PBEsol run on Tl3VSe4 (I-43m) finished: highest zone-center phonon frequency of the computed cell = 373.1 cm^-1
HSE06 run on BeHg2TeSe2 (Cmc21, #36) finished: highest zone-center phonon frequency of the computed cell = 495.7 cm^-1, mixing energy relative to BeHg2Te3 and BeHg2Se3 in the Cmc21 structure = 14.01 meV atom⁻¹
PET-OMAD-S (machine-learned potential) run on Ca2IrPtZn (Cm, #8) finished: highest zone-center phonon frequency of the computed cell = 241.8 cm^-1
HISS run on Si3P4 (Fd-3m, #227) finished: highest zone-center phonon frequency of the computed cell = 495.0 cm^-1
SevenNet-l3i5 (machine-learned potential) run on Fe2RuAl3 (P4/mmm, #123) finished: highest zone-center phonon frequency of the computed cell = 400.8 cm^-1
PBEsol run on LuO2 (C2/m, #12) finished: highest zone-center phonon frequency of the computed cell = 895.7 cm^-1
r2SCAN run on AcSeCl (F-43m, #216) finished: highest zone-center phonon frequency of the computed cell = 195.0 cm^-1
r2SCAN run on Sr4O2IBr3 (Cm, #8) finished: highest zone-center phonon frequency of the computed cell = 466.8 cm^-1, mixing energy relative to Sr2OI2 and Sr2OBr2 in the Ibam structure = 7.836 meV atom⁻¹
SevenNet-0 (machine-learned potential) run on MnPt2Ni2 (C2/m) finished: highest zone-center phonon frequency of the computed cell = 319.1 cm^-1
PBEsol run on Zn2Hg2SeS2Te (Pm, #6) finished: highest zone-center phonon frequency of the computed cell = 288.2 cm^-1
r2SCAN run on Rb2SeCl4I2 (I4/mmm, #139) finished: highest zone-center phonon frequency of the computed cell = 262.0 cm^-1
MACE-MPA-0 (machine-learned potential) run on Sr2MoH2 (Fmmm) finished: highest zone-center phonon frequency of the computed cell = 952.4 cm^-1
PET-OMAD-S (machine-learned potential) run on Ti3GaN (Pm-3m) finished: highest zone-center phonon frequency of the computed cell = 676.6 cm^-1
r2SCAN run on LaY2CuO6 (Pm, #6) finished: highest zone-center phonon frequency of the computed cell = 666.7 cm^-1
rVV10 run on TaNbO2I6 (Cm) finished: highest zone-center phonon frequency of the computed cell = 412.9 cm^-1
CHGNet 0.3.0 (machine-learned potential) run on Ba2CoO3 (Immm, #71) finished: highest zone-center phonon frequency of the computed cell = 336.3 cm^-1